Simulation summary

The initial uptake of tetrakis(dimethylamido)hafnium after the inhibitor bis(dimethylamino)dimethylsilane (100 Pa; a layer with a one-molecule gap in each cell wherever it stays) on bare Mo(110) surface relative to amorphous HfO2 with 6.7 OH nm⁻² (under 10 Pa of precursor) was studied in transition-state theory on optB88-vdW//r2SCAN+rVV10 (no better than guessing on published processes) (remark: r2SCAN+rVV10 missed its lab check on sticking probabilities; first steps on ideal surfaces, not a film's selectivity; one patch of a glass that a learned potential made; this approach missed its lab check on selectivity; uptake on HfO2 may be too high; uptake on Mo(110) may be too high), where its log10 of the uptake rate on Mo(110) over that on HfO2 (150 °C) equals -1.9, its log10 of the uptake rate on Mo(110) over that on HfO2 (250 °C) equals -3.4 and its log10 of the uptake rate on Mo(110) over that on HfO2 (350 °C) equals -4.5.